First-principles data

Crystal; Symmetry; Method; Remark; Formation energy [eV/atom]
Nb2SSi; P63/mmc; MS2; -; -0.5
BaYCu2Ge2; P-3m1; PET-OMat-S (machine-learned potential); -; -0.5
Sr2BO3Br; No. 150; WC; doubtful: it includes the strain energy of another functional's geometry; -2.7
CsNa2Bi; Fm-3m; DFT-LDA; -; -0.5
CaAgZnSi2; No. 5; r²SCAN; -; -0.3
MgSc2O; No. 166; BLYP; -; -1.5
Mn2CoPt2Fe3; No. 38; GGA-PBEsol; -; 0.0
InAl3N3Sb; P3m1; rev-vdW-DF2; -; -1.0